compound & symmetry & system & theory & remark & result \\
\hline
SiS2 & P42/nmc & sheet, 3 layers & PBE+D3(BJ) & - & hole effective mass (harmonic mean over directions) 0.619 m₀ \\
CdAs & Pbca & (001) surface, 8.2 Å film & DFT-LDA & doubtful: it includes the strain energy of another functional's geometry & γ_surf 0.53 J m⁻² \\
MoReS2Te2 & Imm2 & (110) surface, 5.1 Å film & rev-vdW-DF2 & - & WF 4.75 eV \\
rhombohedral WSSe & R3m & - & rSCAN & doubtful: it includes the strain energy of another functional's geometry & formation energy from the elements -0.74 eV per atom \\
rhombohedral Li2RhPtGa4 & R-3m & Va_Li[0], calculated in a cell of 32 atoms & vdW-DF2 & - & density of electronic states g(E) within roughly 0.4 eV on either side of the Fermi level 0.340 states/eV per atom \\
orthorhombic CoNiSi2 & Pmm2 & Zn_Ni, Zn doping level: 25% & GGA-PBE & - & a 3.125 Å; unit cell dimension b 3.187 Å; unit-cell edge length c 4.740 Å; mean distance between the dopant and its 6 nearest neighbours 2.490 Å; relative variation of the volume per atom 2.993 % \\
Ga6Te2Se3S & - & sheet & MACE-MPA-0 (machine-learned potential) & - & formation energy from the elements -0.54 eV per atom \\
monoclinic ordered Cd0.5Zn0.5O & Cm & (010) surface plane, t_film = 6.8 Å & GGA-PBEsol & - & EA 5.05 eV \\